Calculated properties

DFT-HSE06 gives an indium dopant on an aluminum site (In<sub>Al</sub>) in ZrNb<sub>2</sub>Al (P4/mmm) (on 1 of 8 sublattice sites) an energy of substitution of 0.46 eV.
DFT-HSE06 gives TaRu<sub>2</sub>In (P4/mmm) a calculated bandgap of 0.00 eV.